First-principles data

formula; symmetry; method; near-Fermi-level density of states (DOS, window half-width ≈ 0.2 eV) [states/eV per atom]; spin polarization near the Fermi level [%]; highest spin moment of any atom [μ_B]
monoclinic CuOF; No. 12; HSE06+D3(BJ); 0.191; -100; 0.441
cubic PdPtFe4; No. 216; DFT-LDA; 0.795; -4.32; 2.171
orthorhombic Co5Si; No. 65; BEEF-vdW; 1.206; -62.60; 1.463
monoclinic Ni6PtMn2; No. 12; r2SCAN meta-GGA; 0.736; -63.10; 3.732